Calculated properties

crystal; functional; remark; reaction energy E_rxn, non-interacting separate adsorbates [eV]
AlFI3(ads) → AlI3(ads) + F(ads) on IrAl(110) with mixed Al/Ir termination; RPBE//rev-vdW-DF2; "this method puts whole depositions too far uphill; a bond is so stretched that an adsorbate may be little more than its pieces"; 0.63